Calculated properties

DFT (PBE) predicts that NbTc [Pm-3m] has a density of 9.80 g/cm^3, an energy above the lowest-energy combination of other phases of -220 meV/atom, a cohesive energy Ec of 7.30 eV per atom and an electronic density of states at the Fermi level N(EF) of 0.31 per eV per atom.

r2SCAN+rVV10 predicts that K2BaO2 [P-4m2] has a cell volume per atom of 22.9 A^3/atom.

DFT (r2SCAN) predicts that Nd3CuAl5 [P-62m] (no spin) has a cell volume per atom of 21.9 A^3/atom.

DFT (r2SCAN) gives TaAlB4 [P6/mmm] an energy above the lowest-energy combination of other phases of 46 meV/atom and an electronic density of states at the Fermi level N(EF) of 0.11 per eV per atom.